Simulation summary

Li2 Na2 O4 Tc1 (C2/m) by r²SCAN → site-averaged Tc spin moment (incl. induced contributions) 3 μB
Al4 Co4 La3 (I-43m) by r²SCAN (remark: With all its spins parallel, the crystal lies 27 meV per spin above this order in r2SCAN, which is far less than in the model. So its spins don't follow the model, and none of these values can be relied on) → site-averaged Co spin moment (incl. induced contributions) 0.78 μB
Al3 Mn1 Ni2 Ti3 (P-62m) by r²SCAN → site-averaged Ti spin moment (incl. induced contributions) 0.31 μB, site-averaged Mn spin moment (incl. induced contributions) 0.26 μB
Mg2 Nb1 O6 V1 (R3) by r²SCAN+U → site-averaged V spin moment (incl. induced contributions) 2 μB
Cr1 Cu1 S4 Ti1 (Cm) by r²SCAN → site-averaged Cr spin moment (incl. induced contributions) 3 μB
Cr1 O9 Sn2 Sr3 (C2/m) by r²SCAN+U → site-averaged Cr spin moment (incl. induced contributions) 2 μB
Ra2ZnReO6 (Fm-3m) by r²SCAN → site-averaged Re spin moment (incl. induced contributions) 0.99 μB
RbKFe2Cl6 (C2/c) by r²SCAN+U+rVV10 → site-averaged Fe spin moment (incl. induced contributions) 4 μB